Sr2CaTi2O7 in #107 | DFT-PBE | a-axis length: 3.921 Å | unit-cell edge length c: 20.15 Å | D_calc: 4.535 g/cm3 | mean NN distance: 2.096 Å | shortest Sr–X distance (X in the first shell): 2.391 Å | distance from strontium to the furthest atom in its first coordination sphere: 2.802 Å
LiIrGa2 in Fm-3m | r2SCAN+SOC | N(E) within ~0.2 eV of EF: 0.362 states/eV per atom | Fermi-surface average of vF: 8.139 10⁵ m/s
La2AuCoSb4 in #115, +1.5% biaxial strain in the (001) plane | DFT (LDA) | calculated energy band gap: 0.00 eV
CaAl2TiO6 in #121 | DFT-PBE | calculated energy band gap: 1.38 eV